When AlHfZrNbO8 (I-4) is calculated with DFT-PBE (remark: doubtful: it includes the strain energy of another functional's geometry), the mixing enthalpy with respect to I-4 AlZr2NbO8 and I-4 AlHf2NbO8 is 1.612 meV/atom.